Calculated properties

compound & system & functional & remark & net Mo growth per cycle (300 °C) [atoms/nm²] & net Si growth per cycle (300 °C) [atoms/nm²] & net Mo growth per cycle (400 °C) [atoms/nm²] & net Si growth per cycle (400 °C) [atoms/nm²] \\
\hline
thermal ALD of MoSi2 on Mo/Si-terminated tetragonal MoSi2(110) from Mo(C6H6)2, then SiH4, then H2 & doses: 10 Pa for 2 s then 100 Pa for 10 s then 100 Pa for 10 s, with 5 s purges & a mean-field microkinetic model on r2SCAN+rVV10//rev-vdW-DF2 (worse than guessing on published processes) & this model missed its lab check; the model has no sink for the precursor's carbon, so any that stays limits growth; self-limited growth, with solid SiC favoured & 1.4 & 2.7 & 0.47 & 0.94 \\